DFT results

HISS predicts that near-interface N_O in a-SiO2/a-InGaZnO4 (model 2) (distance from interface 1 into the amorphous InGaZnO4: 3.5 Å) (remark: one site in one model; the same calculation in HSE06 missed its lab check) has a (+1/-1) charge transition level above the a-InGaZnO4 VBM of 1.68 eV.